Simulation summary

crystal; case; method; remark; mean internuclear distance r of the bonds taking part in the stretch [angstrom]
low-cristobalite SiO₂(101) (single-silanol coverage: 4.9 nm⁻²); band of the Si-O stretch of OH bonded to Ru and Si (one mode per cell) at the reacting site after the step O-Ru(C5H5)* + HCOOH → O-Ru(O2CH)* + CpH (earlier: RuCp2 binds at O-H and loses Cp as CpH), 1.6 nm² surface cell; rev-vdW-DF2; the product may have lower forms; 1.697